Relaxed structures from a DFT study of these cases:
- C on O's site with added H near the interface of amorphous Al2O3 on β-Ga2O3(-201)
- C on O's site near the interface of amorphous Al2O3 on β-Ga2O3(-201)

They can include metastable forms and reference structures, such as a clean host or a free molecule. Learned potentials proposed many of the starting structures, and made any amorphous part.

A periodic cell (Al48CGa60O161, charge +6), relaxed in r2SCAN:
270
Lattice="10.5862 0 0 0.3246 10.5813 0 0 0 25.3893" pbc="T T T"
Al 0.505 9.918 0.022
Ga 5.986 8.656 0.141
Ga 3.717 6.623 0.198
Ga 9.931 2.238 0.33
Ga 7.877 0.119 0.432
Ga 1.751 4.197 0.451
O 3.437 4.823 0.816
O 5.489 6.906 0.773
O 7.652 9.036 1.015
O 1.041 2.629 1.072
O 6.262 3.98 1.144
O 0.457 5.474 1.069
O 4.809 9.934 1.089
O 9.639 0.447 1.169
O 3.938 1.889 1.234
O 8.434 6.081 1.151
O 6.701 1.402 1.266
O 2.648 7.665 1.255
O 10.527 8.467 1.299
O 1.897 10.402 1.295
O 8.875 3.345 1.421
Ga 6.523 5.835 1.982
Ga 4.389 3.732 2.088
Ga 2.132 1.57 2.222
Ga 1.088 7.142 2.221
Ga 8.752 7.99 2.175
Ga 3.245 9.243 2.151
Ga 5.121 0.771 2.417
Ga 7.322 2.865 2.478
Ga 9.434 4.916 2.479
Ga 10.891 10.079 2.622
O 5.001 5.281 3.113
O 7.18 7.31 3.115
O 2.821 3.177 3.161
O 9.949 6.683 3.242
O 3.377 0.353 3.289
O 5.564 2.495 3.348
O 7.721 4.588 3.368
O 2.125 6.004 3.421
O 4.323 8.153 3.389
O 1.547 8.793 3.376
O 0.697 1.037 3.477
O 9.301 9.426 3.453
O 6.492 10.227 3.522
O 8.369 1.756 3.634
O 10.581 3.915 3.569
Ga 3.835 6.462 3.939
Ga 6.036 8.481 3.925
Ga 7.837 0.084 4.136
Ga 10.083 2.24 4.093
Ga 1.721 4.331 4.061
Ga 3.248 0.484 5.136
Ga 9.828 6.824 5.105
Ga 5.428 2.618 5.199
Ga 7.627 4.708 5.205
Ga 1.46 8.897 5.207
O 0.908 7.24 5.744
O 4.946 0.934 5.765
O 7.108 3.043 5.843
O 9.315 5.174 5.76
O 5.914 8.597 5.826
O 3.13 9.397 5.755
O 1.553 4.458 5.934
O 3.717 6.568 5.859
O 8.663 8.004 5.898
O 10.873 10.126 5.92
O 7.664 0.278 6.021
O 2.147 1.682 5.972
O 9.974 2.374 5.955
O 4.283 3.805 5.959
O 6.467 5.887 5.953
Ga 6.259 10.237 6.742
Ga 0.61 1.078 6.949
Ga 8.31 2.032 6.889
Ga 4.898 5.355 6.934
Ga 1.959 6.193 6.94
Ga 7.135 7.386 6.913
Ga 4.123 8.277 6.925
Ga 9.335 9.514 6.889
Ga 2.73 3.225 6.972
Ga 10.386 4.12 6.974
O 9.405 0.702 7.87
O 7.534 9.17 7.892
O 4.821 9.841 7.949
O 0.97 2.859 7.993
O 3.164 4.979 7.991
O 0.437 5.605 8.04
O 5.328 7.104 7.967
O 2.592 7.724 7.984
O 8.829 3.509 8.053
O 1.617 0.039 8.24
O 3.788 2.163 8.236
O 10.329 8.475 8.182
O 5.935 4.349 8.269
O 8.139 6.399 8.26
O 6.726 1.715 8.487
Ga 3.339 0.446 8.749
Ga 7.66 4.715 8.821
Ga 9.863 6.8 8.791
Ga 1.437 8.925 8.752
Ga 5.218 2.89 9.035
C 7.154 1.015 9.487
Ga 9.178 0.741 9.706
Ga 7.578 9.078 9.716
Ga 0.725 3.056 9.834
Ga 2.932 5.157 9.839
Ga 5.104 7.259 9.817
O 6.329 0.234 10.057
O 0.15 1.374 10.384
O 2.459 3.461 10.395
O 4.63 5.583 10.443
O 6.807 7.651 10.442
O 9.16 9.644 10.365
O 3.208 0.639 10.624
O 1.803 6.367 10.63
O 3.999 8.481 10.637
O 1.271 9.103 10.613
O 10.174 4.253 10.673
O 7.453 4.779 10.716
O 9.641 6.968 10.663
O 5.346 2.761 10.882
Ga 1.252 0.28 11.561
Ga 2.433 7.867 11.645
Ga 3.448 2.435 11.716
Ga 0.281 5.799 11.665
Ga 7.859 6.693 11.745
Ga 10.112 8.691 11.691
Ga 5.638 4.604 11.781
Ga 4.41 9.992 11.825
Ga 8.683 3.922 11.912
O 7.49 0.47 12.585
O 1.87 1.802 12.556
Ga 6.204 1.794 12.58
O 10.668 10.277 12.62
O 9.646 2.572 12.736
O 4.085 3.968 12.724
O 6.294 6.131 12.717
O 8.504 8.222 12.676
O 5.685 8.963 12.737
O 2.744 9.617 12.675
O 1.266 4.704 12.847
O 9.101 5.544 12.816
O 0.672 7.547 12.789
O 4.531 1.096 12.86
O 6.998 3.429 12.942
O 3.435 6.88 12.955
Ga 9.173 0.893 13.277
Ga 0.766 3.02 13.347
Ga 7.344 9.408 13.396
Ga 2.922 5.189 13.492
Ga 5.121 7.344 13.478
Al 2.639 9.755 14.438
Al 9.133 5.656 14.639
Al 0.503 7.714 14.616
O 6.25 1.712 14.721
Al 6.997 3.372 14.932
O 4.312 9.994 14.878
Al 4.597 1.063 14.997
O 8.678 4.018 15.032
O 8.953 0.964 15.079
O 10.765 6.064 15.139
O 1.186 0.302 15.151
O 0.701 2.96 15.159
O 2.059 8.298 15.218
O 7.168 9.574 15.222
O 5.654 4.516 15.309
O 2.853 5.08 15.29
O 7.937 6.759 15.349
O 5.279 7.399 15.328
O 9.884 8.815 15.385
O 3.438 2.3 15.502
Al 6.362 6.097 15.939
Al 7.266 0.726 16.007
Al 1.719 1.758 16.08
Al 10.434 10.432 16.095
Al 9.69 2.937 16.15
Al 4.006 3.926 16.156
Al 5.402 9.067 16.181
Al 8.372 8.339 16.415
Al 1.381 5.27 16.477
O 7.659 2.541 16.643
O 5.286 0.398 16.742
O 10.513 1.502 17.028
Al 2.21 8.448 17.035
O 10.532 4.256 17.183
O 8.581 10.369 17.222
O 3.84 9.137 17.308
O 6.861 5.35 17.447
O 1.441 6.876 17.371
O 6.683 8.291 17.37
O 2.67 4.292 17.484
O 0.85 9.574 17.485
O 2.335 1.099 17.659
O 5.083 3.485 17.724
O 9.24 7.259 17.717
Al 3.869 0.249 17.919
Al 6.929 3.462 18.055
Al 0.66 0.571 18.412
Al 8.203 5.958 18.386
Al 0.269 7.414 18.689
Al 3.825 4.148 18.769
Al 7.926 0.502 18.864
Al 10.248 4.113 18.914
O 8.478 4.227 18.889
O 6.766 1.881 19.1
Al 6.664 8.319 19.157
O 9.532 0.844 19.503
O 4.415 0.462 19.614
O 10.654 5.769 19.569
O 2.117 7.905 19.631
O 4.229 5.586 19.674
O 4.957 8.368 19.719
O 0.545 2.891 19.832
O 7.512 6.834 19.762
O 7.697 9.642 19.774
O 1.208 0.106 20.01
O 3.544 2.944 20.028
O 10.309 8.573 19.973
Al 3.644 7.196 20.104
Al 5.285 2.06 20.219
Al 1.995 3.088 20.824
Al 4.446 9.742 20.788
O 5.879 3.715 20.916
Al 1.296 9.028 20.897
Al 10.599 1.297 20.956
Al 9.064 9.435 21.03
Al 5.062 5.299 21.327
Al 0.355 5.813 21.314
Al 8.001 6.442 21.428
O 1.7 4.667 21.671
O 9.27 5.208 21.846
O 4.12 6.867 21.8
O 2.955 9.426 21.776
O 5.46 1.465 21.924
O 10.57 10.242 21.88
O 1.576 1.825 21.95
O 0.925 7.338 22.003
O 8.671 7.966 22.018
O 6.426 6.216 22.115
O 5.591 9.311 22.065
O 9.497 2.182 22.191
O 8.178 10.568 22.272
Al 6.189 0.062 22.733
Al 5.647 3.11 22.73
O 4.329 4.364 22.724
Al 5.496 7.643 22.828
Al 8.921 3.715 22.894
Al 9.273 0.635 23.24
Al 2.697 4.742 23.168
O 7.223 3.656 23.473
Al 3.138 9.395 23.574
Al 1.778 1.703 23.69
Al 1.029 7.344 23.752
Al 8.669 8.206 23.791
O 6.936 7.954 24.005
O 3.09 0.517 24.096
O 2.106 3.389 24.143
O 2.261 6.12 24.203
O 4.311 8.156 24.196
O 1.553 8.939 24.248
O 0.262 1.007 24.331
O 9.924 6.977 24.265
O 5.309 2.368 24.386
O 9.791 4.07 24.41
O 9.439 9.698 24.39
O 6.248 10.496 24.488
O 8.294 1.638 24.663
Al 6.862 2.841 25.144
Al 4.512 0.928 25.154
Al 9.64 5.582 25.307

A periodic cell (Al48CGa60O161, charge +4), relaxed in HSE06:
270
Lattice="10.5862 0 0 0.3246 10.5813 0 0 0 25.3893" pbc="T T T"
Al 0.491 9.92 0.005
Ga 5.99 8.655 0.118
Ga 3.712 6.623 0.199
Ga 9.919 2.233 0.32
Ga 7.859 0.115 0.4
Ga 1.741 4.198 0.431
O 3.418 4.825 0.826
O 5.473 6.912 0.778
O 7.642 9.045 1.022
O 1.034 2.632 1.064
O 6.258 3.978 1.149
O 0.444 5.468 1.067
O 8.431 6.072 1.15
O 4.806 9.921 1.105
O 9.626 0.44 1.157
O 3.935 1.883 1.232
O 6.695 1.395 1.269
O 2.644 7.652 1.268
O 10.514 8.461 1.308
O 1.885 10.397 1.298
O 8.877 3.333 1.431
Ga 6.496 5.839 1.963
Ga 4.379 3.728 2.07
Ga 3.244 9.239 2.12
Ga 2.123 1.564 2.2
Ga 1.077 7.141 2.205
Ga 8.739 7.99 2.155
Ga 5.11 0.761 2.39
Ga 7.312 2.862 2.455
Ga 9.42 4.908 2.46
Ga 10.881 10.071 2.598
O 4.994 5.268 3.116
O 7.175 7.301 3.111
O 2.813 3.167 3.161
O 9.938 6.674 3.24
O 3.363 0.352 3.284
O 5.558 2.483 3.344
O 7.722 4.574 3.371
O 2.107 6.005 3.432
O 4.307 8.153 3.4
O 1.528 8.79 3.374
O 0.678 1.033 3.465
O 9.291 9.426 3.452
O 6.471 10.228 3.537
O 8.348 1.759 3.645
O 10.566 3.92 3.577
Ga 3.826 6.454 3.906
Ga 6.027 8.474 3.895
Ga 1.711 4.324 4.039
Ga 7.824 0.082 4.112
Ga 10.068 2.238 4.064
Ga 3.238 0.478 5.116
Ga 9.822 6.815 5.09
Ga 5.419 2.612 5.179
Ga 7.62 4.701 5.193
Ga 1.45 8.89 5.191
O 4.928 0.935 5.765
O 7.091 3.043 5.848
O 9.302 5.174 5.766
O 0.891 7.243 5.752
O 5.91 8.584 5.814
O 3.112 9.399 5.755
O 9.967 2.367 5.94
O 1.547 4.453 5.927
O 3.71 6.562 5.852
O 8.664 7.985 5.913
O 10.864 10.109 5.927
O 7.651 0.269 6.012
O 2.141 1.669 5.977
O 4.284 3.791 5.972
O 6.471 5.877 5.964
Ga 6.245 10.224 6.713
Ga 0.594 1.071 6.926
Ga 8.307 2.03 6.866
Ga 4.889 5.355 6.917
Ga 1.952 6.189 6.927
Ga 7.128 7.38 6.908
Ga 4.113 8.27 6.907
Ga 9.323 9.505 6.878
Ga 2.717 3.221 6.958
Ga 10.379 4.119 6.964
O 9.386 0.7 7.856
O 7.521 9.167 7.888
O 4.805 9.844 7.928
O 0.951 2.861 7.988
O 8.817 3.508 8.041
O 3.151 4.981 7.987
O 0.425 5.607 8.036
O 5.318 7.113 7.963
O 2.58 7.723 7.976
O 1.589 0.028 8.221
O 3.768 2.162 8.226
O 10.312 8.474 8.195
O 5.925 4.367 8.262
O 8.128 6.394 8.273
O 6.719 1.741 8.519
Ga 3.31 0.444 8.717
Ga 1.425 8.918 8.747
Ga 7.649 4.706 8.819
Ga 9.851 6.796 8.791
Ga 5.196 2.906 9.008
C 7.148 1.02 9.489
Ga 9.173 0.729 9.687
Ga 7.572 9.086 9.709
Ga 0.712 3.057 9.83
Ga 2.919 5.163 9.833
Ga 5.103 7.264 9.81
O 6.334 0.236 10.056
O 0.129 1.379 10.375
O 2.44 3.472 10.387
O 4.61 5.604 10.436
O 6.804 7.658 10.439
O 9.151 9.643 10.368
O 3.128 0.601 10.579
O 1.271 9.09 10.611
O 10.168 4.246 10.695
O 7.454 4.763 10.722
O 1.8 6.365 10.65
O 9.637 6.963 10.671
O 4.005 8.472 10.654
O 5.299 2.835 10.835
Ga 1.269 0.282 11.531
Ga 3.464 2.433 11.683
Ga 0.276 5.796 11.674
Ga 2.433 7.869 11.664
Ga 10.107 8.69 11.697
Ga 5.612 4.592 11.755
Ga 7.846 6.695 11.751
Ga 4.408 9.993 11.809
Ga 8.67 3.922 11.937
O 1.87 1.813 12.524
O 7.487 0.455 12.648
O 10.675 10.284 12.594
O 4.535 1.08 12.68
Ga 6.195 1.762 12.722
O 9.64 2.57 12.75
O 4.071 3.969 12.724
O 6.275 6.12 12.696
O 8.487 8.227 12.674
O 2.753 9.614 12.687
O 9.085 5.546 12.83
O 0.663 7.555 12.803
O 5.671 8.952 12.767
O 1.256 4.704 12.86
O 6.991 3.402 12.977
O 3.429 6.871 12.971
Ga 9.187 0.883 13.278
Ga 0.772 3.01 13.342
Ga 7.326 9.391 13.435
Ga 2.913 5.18 13.503
Ga 5.116 7.33 13.488
Al 2.658 9.786 14.451
Al 0.511 7.732 14.637
Al 9.132 5.677 14.655
O 6.194 1.713 14.773
O 4.323 10.061 14.915
Al 6.992 3.393 14.983
O 1.186 0.326 15.134
O 8.961 0.954 15.078
O 8.679 4.039 15.06
O 10.765 6.082 15.144
O 0.705 2.963 15.153
O 2.063 8.332 15.233
Al 4.6 1.078 15.302
O 5.657 4.55 15.326
O 2.845 5.097 15.3
O 5.285 7.415 15.338
O 7.154 9.604 15.256
O 7.937 6.784 15.353
O 9.883 8.829 15.392
O 3.43 2.345 15.558
Al 7.336 0.729 16.009
Al 6.375 6.128 15.97
Al 1.699 1.76 16.107
Al 10.462 10.44 16.104
Al 9.724 2.97 16.161
Al 4.001 3.975 16.198
Al 5.392 9.068 16.231
Al 1.394 5.3 16.508
Al 8.383 8.359 16.461
O 7.645 2.542 16.634
O 5.247 0.384 16.862
O 10.517 1.52 17.02
Al 2.189 8.465 17.07
O 10.563 4.265 17.192
O 8.585 10.366 17.238
O 3.827 9.123 17.329
O 1.411 6.902 17.376
O 6.678 8.283 17.39
O 2.697 4.361 17.511
O 6.881 5.354 17.452
O 0.847 9.603 17.472
O 2.326 1.092 17.651
O 5.089 3.521 17.727
O 9.236 7.262 17.725
Al 3.805 0.212 18.022
Al 6.929 3.454 18.081
Al 8.214 5.959 18.403
Al 0.617 0.568 18.461
Al 0.259 7.423 18.729
Al 3.844 4.171 18.801
Al 7.936 0.512 18.901
Al 10.259 4.113 18.926
O 8.492 4.22 18.865
O 6.762 1.884 19.098
Al 6.666 8.318 19.191
O 9.542 0.86 19.476
O 10.641 5.768 19.573
O 2.135 7.925 19.614
O 4.415 0.465 19.666
O 4.233 5.611 19.693
O 4.959 8.384 19.744
O 0.561 2.902 19.826
O 7.515 6.826 19.77
O 7.707 9.637 19.781
O 1.287 0.148 19.996
O 3.546 2.946 20.021
O 10.319 8.585 19.965
Al 5.298 2.071 20.244
Al 3.642 7.214 20.153
Al 2.001 3.07 20.829
Al 1.304 9.109 20.831
Al 4.439 9.749 20.833
Al 0.044 1.268 20.948
O 5.879 3.721 20.917
Al 9.089 9.397 21.037
Al 5.061 5.296 21.343
Al 0.347 5.8 21.324
Al 8 6.422 21.442
O 1.7 4.657 21.662
O 9.266 5.179 21.838
O 4.12 6.862 21.829
O 2.954 9.409 21.793
O 5.484 1.464 21.935
O 10.58 10.238 21.868
O 1.589 1.832 21.964
O 0.926 7.3 22.008
O 8.682 7.931 22.018
O 6.425 6.211 22.108
O 5.587 9.313 22.093
O 9.502 2.164 22.184
O 8.182 10.518 22.285
Al 5.65 3.116 22.734
O 4.32 4.364 22.723
Al 6.205 0.059 22.752
Al 5.506 7.634 22.838
Al 8.923 3.683 22.891
Al 9.275 0.626 23.211
Al 2.693 4.745 23.158
O 7.229 3.67 23.472
Al 3.136 9.389 23.579
Al 1.775 1.706 23.688
Al 1.024 7.339 23.739
Al 8.655 8.207 23.773
O 6.937 7.931 24.011
O 3.088 0.516 24.103
O 2.1 3.394 24.139
O 2.252 6.111 24.212
O 4.307 8.153 24.206
O 0.261 1.002 24.332
O 9.918 6.98 24.269
O 1.551 8.929 24.257
O 5.307 2.394 24.381
O 9.785 4.067 24.411
O 9.441 9.691 24.387
O 6.248 10.485 24.505
O 8.287 1.639 24.659
Al 4.531 0.957 25.125
Al 6.852 2.85 25.116
Al 9.632 5.581 25.295

A periodic cell (Al48CGa60O161, charge +4), relaxed in HSE06:
270
Lattice="10.5862 0 0 0.3246 10.5813 0 0 0 25.3893" pbc="T T T"
Al 0.488 9.917 0.001
Ga 5.984 8.649 0.117
Ga 3.705 6.616 0.199
Ga 9.912 2.229 0.317
Ga 7.854 0.11 0.396
Ga 1.733 4.192 0.431
O 3.41 4.818 0.825
O 5.466 6.905 0.775
O 7.638 9.039 1.019
O 1.026 2.625 1.063
O 6.248 3.971 1.15
O 0.438 5.464 1.065
O 8.422 6.067 1.148
O 4.801 9.914 1.102
O 9.622 0.435 1.154
O 3.928 1.875 1.23
O 6.689 1.389 1.268
O 2.637 7.645 1.269
O 10.507 8.455 1.307
O 1.881 10.387 1.294
O 8.867 3.325 1.432
Ga 6.484 5.835 1.967
Ga 4.37 3.72 2.068
Ga 3.241 9.23 2.119
Ga 2.119 1.553 2.194
Ga 1.068 7.133 2.204
Ga 8.727 7.984 2.158
Ga 5.105 0.749 2.387
Ga 7.3 2.855 2.455
Ga 9.406 4.903 2.458
Ga 10.873 10.057 2.592
O 4.983 5.26 3.115
O 7.16 7.3 3.114
O 2.803 3.158 3.159
O 9.926 6.665 3.237
O 3.358 0.34 3.282
O 5.545 2.47 3.343
O 7.708 4.568 3.369
O 2.098 5.998 3.43
O 4.299 8.148 3.403
O 1.516 8.781 3.377
O 0.675 1.018 3.458
O 9.282 9.419 3.451
O 6.462 10.221 3.537
O 8.34 1.751 3.643
O 10.559 3.913 3.568
Ga 3.816 6.447 3.907
Ga 6.015 8.47 3.917
Ga 10.065 2.228 4.033
Ga 1.702 4.318 4.034
Ga 7.813 0.073 4.111
Ga 3.23 0.455 5.114
Ga 9.805 6.795 5.086
Ga 5.395 2.591 5.177
Ga 7.594 4.692 5.192
Ga 1.424 8.879 5.194
O 4.91 0.918 5.782
O 7.071 3.023 5.833
O 9.287 5.148 5.751
O 3.696 6.55 5.849
O 0.872 7.229 5.75
O 5.881 8.594 5.828
O 3.083 9.389 5.767
O 9.977 2.336 5.918
O 1.529 4.444 5.923
O 8.643 7.958 5.902
O 10.831 10.096 5.937
O 7.649 0.272 6.011
O 2.127 1.651 5.965
O 4.262 3.776 5.965
O 6.448 5.866 5.963
Ga 8.324 2.001 6.788
Ga 6.223 10.236 6.778
Ga 0.586 1.052 6.902
Ga 2.692 3.212 6.944
Ga 4.873 5.336 6.919
Ga 1.932 6.176 6.926
Ga 7.105 7.369 6.924
Ga 4.103 8.25 6.901
Ga 9.289 9.475 6.881
Ga 10.353 4.112 6.963
O 9.329 0.696 7.895
O 7.51 9.13 7.851
O 0.922 2.861 7.978
O 8.765 3.461 7.99
O 3.143 4.981 7.982
O 0.393 5.6 8.032
O 5.313 7.09 7.962
O 2.569 7.7 7.974
O 4.758 9.8 7.967
O 1.54 0.014 8.225
O 3.682 2.166 8.235
O 5.919 4.291 8.236
O 10.3 8.463 8.193
O 8.104 6.346 8.264
O 6.228 1.28 8.545
Ga 3.265 0.434 8.713
Ga 1.418 8.884 8.748
Ga 7.631 4.658 8.811
Ga 9.808 6.793 8.788
Ga 5.151 2.868 9
C 6.93 0.817 9.507
Ga 9.437 0.67 9.711
Ga 7.51 9.363 9.688
Ga 0.767 3.116 9.819
Ga 2.963 5.206 9.829
Ga 5.162 7.322 9.809
O 7.733 1.603 10.095
O 0.304 1.416 10.397
O 2.477 3.52 10.397
O 4.655 5.649 10.416
O 6.844 7.836 10.405
O 9.187 9.673 10.362
O 3.171 0.598 10.583
O 1.809 6.375 10.648
O 1.289 9.1 10.611
O 10.174 4.261 10.668
O 7.456 4.808 10.707
O 9.642 6.977 10.666
O 4.02 8.48 10.673
O 5.272 2.853 10.823
Ga 1.339 0.294 11.577
Ga 3.493 2.466 11.695
Ga 5.633 4.616 11.733
Ga 0.275 5.803 11.671
Ga 7.861 6.751 11.685
Ga 2.441 7.87 11.662
Ga 10.122 8.704 11.694
Ga 4.42 9.989 11.836
Ga 8.671 3.928 11.904
O 1.926 1.832 12.566
O 6.3 6.161 12.649
O 10.694 10.312 12.575
O 7.481 0.43 12.652
O 4.572 1.085 12.665
Ga 6.228 1.772 12.723
O 9.653 2.578 12.725
O 4.101 4.003 12.727
O 8.517 8.234 12.682
O 2.765 9.622 12.703
O 1.265 4.71 12.85
O 9.097 5.553 12.804
O 0.678 7.57 12.8
O 5.685 8.958 12.787
O 7.004 3.417 12.964
O 3.437 6.882 12.974
Ga 9.185 0.893 13.256
Ga 0.779 3.018 13.338
Ga 2.919 5.191 13.499
Ga 5.131 7.328 13.484
Ga 7.345 9.375 13.454
Al 2.67 9.791 14.47
Al 9.136 5.687 14.626
Al 0.519 7.739 14.636
O 6.208 1.726 14.772
O 4.336 10.074 14.915
Al 7.002 3.408 14.977
O 8.687 4.051 15.048
O 1.193 0.334 15.134
O 8.966 0.957 15.061
O 0.708 2.973 15.149
O 10.767 6.088 15.134
O 2.07 8.335 15.24
Al 4.613 1.09 15.306
O 5.666 4.563 15.32
O 2.848 5.105 15.296
O 7.945 6.792 15.344
O 5.293 7.421 15.334
O 7.162 9.607 15.268
O 9.89 8.836 15.389
O 3.439 2.355 15.555
Al 7.352 0.739 16.003
Al 6.386 6.138 15.97
Al 1.704 1.772 16.103
Al 10.468 10.449 16.098
Al 9.727 2.984 16.156
Al 4.007 3.985 16.192
Al 5.401 9.075 16.231
Al 1.395 5.306 16.501
Al 8.391 8.364 16.458
O 7.661 2.553 16.629
O 5.253 0.393 16.864
O 10.521 1.529 17.014
Al 2.192 8.469 17.078
O 10.566 4.274 17.189
O 8.595 10.376 17.234
O 3.832 9.13 17.326
O 6.89 5.358 17.448
O 1.411 6.905 17.375
O 6.683 8.282 17.39
O 2.701 4.366 17.505
O 0.851 9.612 17.469
O 2.33 1.101 17.648
O 5.095 3.529 17.72
O 9.24 7.267 17.723
Al 3.808 0.22 18.019
Al 6.936 3.459 18.077
Al 8.221 5.963 18.402
Al 0.619 0.577 18.456
Al 0.26 7.423 18.728
Al 3.847 4.172 18.795
Al 7.94 0.517 18.897
Al 10.263 4.115 18.923
O 8.496 4.223 18.866
O 6.765 1.889 19.093
Al 6.669 8.319 19.19
O 9.545 0.867 19.472
O 10.641 5.77 19.572
O 2.139 7.931 19.607
O 4.418 0.467 19.665
O 4.233 5.612 19.691
O 4.962 8.385 19.741
O 0.565 2.904 19.822
O 7.519 6.828 19.768
O 7.711 9.64 19.776
O 1.289 0.153 19.991
O 3.549 2.947 20.015
O 10.321 8.587 19.963
Al 3.643 7.216 20.149
Al 5.302 2.072 20.242
Al 2.005 3.07 20.825
Al 1.306 9.115 20.825
Al 4.44 9.751 20.83
Al 0.044 1.271 20.945
O 5.879 3.721 20.918
Al 9.09 9.397 21.035
Al 5.06 5.296 21.341
Al 0.346 5.797 21.323
Al 8 6.421 21.44
O 1.7 4.655 21.66
O 9.265 5.178 21.838
O 4.119 6.862 21.825
O 2.954 9.409 21.789
O 5.485 1.464 21.933
O 10.58 10.24 21.864
O 1.59 1.833 21.961
O 0.926 7.297 22.006
O 8.682 7.931 22.016
O 6.424 6.21 22.105
O 5.587 9.313 22.09
O 9.501 2.165 22.183
O 8.182 10.518 22.282
Al 5.648 3.115 22.733
O 4.317 4.362 22.721
Al 6.204 0.058 22.75
Al 5.504 7.633 22.836
Al 8.92 3.682 22.891
Al 9.274 0.625 23.208
Al 2.69 4.742 23.157
O 7.226 3.669 23.473
Al 3.134 9.386 23.576
Al 1.772 1.704 23.685
Al 1.021 7.336 23.736
Al 8.652 8.204 23.772
O 6.934 7.928 24.009
O 3.085 0.513 24.1
O 2.095 3.392 24.139
O 2.251 6.109 24.211
O 4.305 8.152 24.203
O 0.258 0.999 24.329
O 9.915 6.977 24.267
O 1.549 8.926 24.254
O 5.302 2.392 24.38
O 9.779 4.064 24.413
O 9.438 9.688 24.383
O 6.247 10.482 24.503
O 8.283 1.635 24.657
Al 4.528 0.953 25.122
Al 6.847 2.846 25.116
Al 9.626 5.58 25.295
